At the BLYP level, Cl substituting for C (next to 4 Hf, 1 Nb and 1 Ta) in Hf2TaNbC4 (I4/mmm) (1 in 16) (remark: doubtful: it includes the strain energy of another functional's geometry) shows a substitution energy of 2.4 eV.
According to OFR2, S substituting for N (next to 6 Ti) in HfTi2N3 (P4/nmm) (1 in 24) (remark: doubtful: it includes the strain energy of another functional's geometry) has a substitution energy of 2.3 eV.
According to DFT (PBEsol), the point defect Au_Ir in TiIr₂Al₈ (Immm, no. 71) (1 in every 6 substituted) has a substitution energy of 1.2 eV.
According to SevenNet-0 (machine-learned potential), the point defect N_O in CsCOF₃ (P2₁/c, no. 14) (1 in every 4 substituted) has a substitution energy of 4.6 eV.
According to DFT (PBEsol), the point defect As_S (site 1 of 4) in CdHgSSe (Cm, no. 8) (1 in every 8 substituted) has a substitution energy of 1.6 eV.
According to HSE06 hybrid DFT, the point defect Ge_Al (next to 3 Cu and 3 Pt) in Pt₂NiCuAl₆ (P3m1, no. 156) (1 in every 24 substituted) has a substitution energy of 1.4 eV.
According to r2SCAN meta-GGA, the point defect Zr_Ti in AgMnTiS₄ (Imma, no. 74) (1 in every 4 substituted) (remark: doubtful: it includes the strain energy of another functional's geometry) has a substitution energy of -0.8 eV.
At the DFT (PBEsol) level, the point defect Zn_Ga in Fe₅Ga (C2/m, no. 12) (1 in every 4 substituted) shows a substitution energy of 0.6 eV.
According to optPBE-vdW, Br substituting for Te (site 3 of 3) in TiPt2Se3Te3 (P3m1) (1 in 12) (remark: doubtful: it includes the strain energy of another functional's geometry) has a substitution energy of 0.0 eV.
According to DFT-LDA, the point defect Se_F (site 1 of 3) in Cs₃YF₆ (P1̄, no. 2) (1 in every 18 substituted) (remark: doubtful: it includes the strain energy of another functional's geometry) has a substitution energy of 5.7 eV.
According to HSE06 hybrid DFT, the point defect As_S in KHS (Cmcm, no. 63) (1 in every 8 substituted) has a substitution energy of 2.6 eV.
At the r²SCAN+SOC level, the point defect Zn_Ge (next to 2 Ge and 8 Hf) in Hf₄MoGe₃ (C2/c, no. 15) (1 in every 12 substituted) (remark: doubtful: it includes the strain energy of another functional's geometry) shows a substitution energy of 1.0 eV.
At the DFT (PBEsol) level, the point defect Ag_Au in cubic antiperovskite Rb₃AuO (1 in every 7 substituted) shows a substitution energy of 0.7 eV.
According to r²SCAN+D3(BJ), the point defect Br_S (next to 2 Cd and 2 Zn) in Mg₂CdZn₃S₆ (Cm, no. 8) (1 in every 12 substituted) has a substitution energy of 1.9 eV.
According to DFT-LDA, Si substituting for Al (site 4 of 4) in Al2BP2As (P3m1) (1 in 16) (remark: doubtful: it includes the strain energy of another functional's geometry) has a substitution energy of 1.0 eV.
At the DFT (PBEsol) level, K substituting for Bi (site 2 of 2) in rhombohedral BaBiO3 (R-3) (1 in 8) shows a substitution energy of 1.1 eV.
According to r2SCAN meta-GGA, the point defect Al_Fe in Sc₂FePt (Fm3̄m, no. 225) (1 in every 8 substituted) (remark: doubtful) has a substitution energy of -2.3 eV.
According to DFT-LDA, the point defect Si_Al (site 2 of 3) in InGaAl₃N₅ (Cm, no. 8) (1 in every 9 substituted) (remark: doubtful: it includes the strain energy of another functional's geometry) has a substitution energy of 1.8 eV.
According to PET-OMat-S (machine-learned potential), the point defect Ni_Zn (5-fold site) in Ca₃Cu₃Zn₈ (C2/m, no. 12) (1 in every 16 substituted) has a substitution energy of 0.2 eV.
According to PET-MAD-S 1.6 (machine-learned potential), the point defect Sr_Na in NaAg₂AlF₆ (R3̄, no. 148) (1 in every 4 substituted) has a substitution energy of -1.9 eV.
According to HSE06+D3(BJ), the point defect Sb_Se (next to 1 Hf and 2 Sn) in Hf₂ZrSn₂Se₁₀ (P1̄, no. 2) (1 in every 20 substituted) (remark: doubtful: it includes the strain energy of another functional's geometry) has a substitution energy of 1.6 eV.
According to DFT-LDA, the point defect Pb_Ca in SrCaAuN (P2₁/m, no. 11) (1 in every 8 substituted) (remark: doubtful: it includes the strain energy of another functional's geometry) has a substitution energy of 1.7 eV.
According to PET-OMat-S (machine-learned potential), the point defect Zn_Al (4-fold site) in PdAl₄Si (R3̄m, no. 166) (1 in every 16 substituted) has a substitution energy of 0.2 eV.
According to r2SCAN meta-GGA, Mn substituting for Cu (site 1 of 4) in Mg3YCu8 (Cm) (1 in 24) has a substitution energy of 0.5 eV.
According to SevenNet-l3i5 (machine-learned potential), Ga substituting for Hg (site 3 of 4) in CdHg2Te3 (P3m1) (1 in 12) has a substitution energy of -0.2 eV.
According to BEEF-vdW, the point defect Mg_V in V₂Cl₃Br₃ (P6̄2m, no. 189) (1 in every 6 substituted) (remark: doubtful: it includes the strain energy of another functional's geometry) has a substitution energy of -0.9 eV.
According to MS0, the point defect Ru_Al (next to 6 Al and 6 Co) in Co₂Al₅ (P6₃/mmc, no. 194) (1 in every 20 substituted) (remark: doubtful: it includes the strain energy of another functional's geometry) has a substitution energy of 0.8 eV.
According to DFT (PBEsol), the point defect Pb_Sn in SnInO₄ (I4̄m2, no. 119) (1 in every 5 substituted) has a substitution energy of 2.6 eV.
According to r2SCAN meta-GGA, the point defect Zn_Co (site 1 of 2) in G-phase Ti₆Co₇Al₁₆ (1 in every 7 substituted) has a substitution energy of 1.2 eV.
At the r2SCAN meta-GGA level, the point defect Pt_Ag in CaAgBi (Cmc2₁, no. 36) (1 in every 8 substituted) shows a substitution energy of -0.4 eV.
According to optB88-vdW, the point defect Sn_Ta in 1T-TaS₂ (P3̄m1, no. 164) (1 in every 18 substituted) (remark: doubtful: it includes the strain energy of another functional's geometry) has a substitution energy of 3.1 eV.
According to HSE06 hybrid DFT, the point defect Li_Ge in monoclinic In₂Ge₂O₇ (1 in every 6 substituted) has a substitution energy of 7.1 eV.